Calculated properties

A Ga atom (bonded to 4 O; 3.26 Å from the defect) at interstitial H (charge +1; as a hydroxyl; nearest metals Ga at 2.3 Å, Ga at 2.6 Å, In at 2.7 Å, Zn at 3.0 Å and Ga at 3.2 Å) in amorphous In-Ga-Zn oxide (In:Ga:Zn = 1:4:1) was studied in LAK on r2SCAN geometries (remark: such values missed their lab check; a learned potential made the glass), where its quadrupole coupling C_Q of ⁷¹Ga equals 12.1 MHz.

Within DFT-PBEsol, a (001) superlattice of anatase TiO2 and ZrO2 (5 and 1 cation planes in turn, stress-free, space group C2, the ideal anatase cell's axes a ≤ b, single domain at 0 K and fixed strain) (remark: the same calculation in r2SCAN+rVV10 missed its lab check; functionals disagree on whether it's polar; the cell is polar, so this may be a frozen ferroelectric's response) is found to have a mean static permittivity of 58.1, a static permittivity normal to the layers of 26.2, a static permittivity along a of 74.0, a static permittivity along b of 74.0 and a static permittivity along c of 26.2.

a single Ag adatom on Si(111), with one Cl on each top Si atom was studied in rev-vdW-DF2 (remark: the same calculation in r2SCAN+rVV10 missed its lab check on metal adatoms), where its adsorption energy from the free atom (negative if bound) equals -0.779 eV.

A Zn atom (bonded to 4 O; 3.55 Å from the defect) at an O vacancy (charge +2; the missing O was bonded to 1 Ga and 2 Zn; nearest metals Ga at 1.8 Å, Zn at 2.1 Å, Zn at 2.5 Å, Zn at 3.2 Å and Zn at 3.6 Å) in non-crystalline Ga-Zn oxide of metal composition Ga:Zn = 1:5 was studied in DFT (r2SCAN) (remark: such values missed their lab check; a learned potential made the glass), where its quadrupole coupling C_Q of ⁶⁷Zn equals 18.8 MHz and its field-gradient asymmetry η equals 0.15.

the thermal (non-plasma) ABC-type ALD of Ni on Ni(111) with A = NiCp2, B = O₂, C = NH₃ (doses: 10 Pa for 2 s then 100 Pa for 10 s then 100 Pa for 10 s, with 5 s purges) was studied in a mean-field microkinetic model on r2SCAN+rVV10//rev-vdW-DF2 (worse than guessing on published processes) (remark: this model missed its lab check; the model has no sink for the precursor's carbon, so any that stays limits growth; saturation is unsure, as dense layers rebuild the surface), where its lowest temperature of the ALD window (scanned from 50 to 400 °C) equals 250 °C.

V_O with NH added, near the amorphous SiO₂/amorphous InGaZnO₄ interface (a-InGaZnO₄ side of interface 1, d = 6.4 Å) was studied in DFT (r2SCAN) (remark: one site in one model; a nearby site is lower; a lower state of another sort isn't counted; a lower structure may be missing; the passivant doesn't stay bonded at the defect; includes a wider rearrangement of the stack; an unsure charge correction; not checked against measurements), where its binding energy (positive if bound) relative to a free NH radical (Fermi level at the VBM of amorphous InGaZnO4) equals 5.70 eV.

Within rev-vdW-DF2//r2SCAN+rVV10, the reaction N-H* + AlH3(NMe3) → N-AlH2(NMe3)* + H2 (first ligand exchange) on β-Si₃N₄(0001) slab with 6.0 NH₂ and 6.0 NH surface sites per nm² (periodic cell with a 1.50 nm² cross section) (remark: r2SCAN+rVV10 missed its lab check on barriers) is found to have an activation barrier (from the adsorbed state) of 1.09 eV, a transition-state energy (relative to the separated reactants) of 0.34 eV and a reverse barrier (from the adsorbed products) of 1.47 eV.

A Zn atom (bonded to 4 O; 2.92 Å from the defect) at an O vacancy (charge +2; the missing O was bonded to 1 In and 2 Ga; nearest metals Ga at 2.4 Å, In at 2.5 Å, Ga at 2.5 Å, Zn at 2.9 Å and Zn at 3.3 Å) in amorphous indium gallium zinc oxide with an atomic ratio of In:Ga:Zn = 1:3:2 was studied in HSE06 on r2SCAN geometries (remark: such values missed their lab check; a learned potential made the glass), where its quadrupole coupling C_Q of ⁶⁷Zn equals 10.5 MHz.

Bi4 adsorbed on clean wurtzite ZnO(10-10) (lowest-energy geometry found, no chemical reaction with the support) was studied in r2SCAN+rVV10 (remark: this method missed its lab check), where its binding energy per atom against isolated adatoms (positive if bound) equals 0.90 eV, its energy to detach one atom as an isolated adatom equals 1.36 eV, its binding energy per atom against free atoms (positive if bound) equals 2.47 eV and its energy to split into adsorbed clusters of 2 and 2 atoms equals 1.03 eV.

A Zn atom (with a share of the trapped electrons; neighbours O at 1.88 and 1.99 Å; nearest metal Zn at 2.40 Å; 1.77 Å from the defect) at an O vacancy holding one H (charge -1; as H on metal; the missing O was bonded to 1 Ga and 3 Zn; nearest metals Zn at 1.8 Å, Zn at 1.9 Å, Zn at 1.9 Å, Ga at 2.3 Å and Zn at 3.2 Å) in non-crystalline Ga-Zn oxide of metal composition Ga:Zn = 1:2 was studied in LAK ΔSCF on r2SCAN geometries (remark: not checked against measurements; a learned potential made the glass; metals trap two of the electrons, and in HSE06 such forms are almost never as stable as charge +1; without the cell's charged background, about 0.2 eV higher per unit of positive charge), where its core-level Zn 2p binding-energy shift (relative to its element's mean in the defect-free film) equals -0.07 eV.

The Hf_Al–Vac_Al complex in wurtzite aluminium nitride (space group P6₃mc, no. 186) (charge -1, spin 1/2, about C1 symmetry, nucleus: Al with 4 N at 1.87 to 1.90 Å, 1.87 Å from the atom with the most spin) was studied in hybrid DFT (HSE06) (remark: the sign means little, as η is near 1), where its quadrupole coupling eQVzz/h of ²⁷Al equals 3.85 MHz and its field-gradient asymmetry η equals 0.91.

Within ωB97M-V/SMD//B3LYP-D4, the aqueous oxidation of the Si-As bond of SiH2(OH)-AsH2 (a cluster model of arsenic-doped silicon) by H2O2 with HCl (3 further explicit waters, etchant at 1 mol/L, its parts already together, an alternative to the lowest path found, multistep oxidation) (remark: this method missed its lab check) is found to have a Gibbs energy barrier at 25 °C (largest rise from the reactants or any minimum reached first) of 90.6 kJ/mol.

The band of the O-H stretch of OH bonded to Hf and Si (one mode per cell) at the reacting site before the step O-HfCl(OH)2* + H2O → O-Hf(OH)3* + HCl (earlier: HfCl4 binds at O-H and loses Cl as HCl, then H2O replaces the grafted group's Cl with OH, releasing HCl (twice)) on hydroxylated α-cristobalite SiO₂(101) (single silanols, 4.9 OH/nm²) (lateral cell size 1.6 nm²) was studied in rev-vdW-DF2 (remark: such values missed their lab check in r2SCAN+rVV10), where its harmonic wavenumber equals 3564 cm-1.

a P vacancy near the interface between Al₂O₃ and In-terminated InP(001) (7.9 Å into the InP from interface 2, the lower cation-terminated (001) face of InP against Al2O3, at a site bonded to 4 In) was studied in HISS (remark: one site in one model; a metastable level in HSE06; the same calculation in HSE06 missed its lab check), where its transition level above valence band of InP (+3/+2) equals 0.64 eV, its transition level above valence band of InP (+2/+1) equals 0.39 eV, its transition level above valence band of InP (+1/0) equals 1.38 eV and its transition level above valence band of InP (0/-1) equals 1.20 eV.

ZnO (P63mc) with V on 6.25% of the Zn sites (2.6×10²¹ cm⁻³) (periodic array of neutral dopants, at the undoped r2SCAN lattice, no spin-orbit coupling) was studied in HSE06 on r2SCAN geometries (remark: this method missed its lab check), where its optical effective mass of the electrons equals 0.562 m_e and its unscreened plasma energy equals 2.55 eV.

Within DFT (r2SCAN), an O atom (bonded to 2 In and 1 Ga; 3.24 Å from the defect) at an O vacancy (charge +2; the missing O was bonded to 1 In and 2 Ga; nearest metals Ga at 2.1 Å, Ga at 2.2 Å, In at 2.3 Å, Ga at 3.2 Å and In at 3.5 Å) in amorphous In-Ga oxide (In:Ga = 2:1) (remark: not checked against measurements; a learned potential made the glass; without the cell's charged background, about 0.2 eV higher per unit of positive charge; with the core hole its sign may differ) is found to have an initial-state O 1s binding-energy shift (relative to its element's mean in the defect-free film) of 0.09 eV and an initial-state O 1s binding-energy shift (relative to the same atom without the defect) of -0.09 eV.